Simulation summary

r2SCAN predicts that Al5C3N (space group P6_3mc) (+3% biaxial strain in the (10-10) plane) has a lowest ω_opt(Γ) (< 0 if imaginary) of 80.62 cm⁻¹, a relative permittivity ε_r (electronic contribution, averaged over directions) of 6.658 and a long-wavelength index of refraction (isotropic average) of 2.580.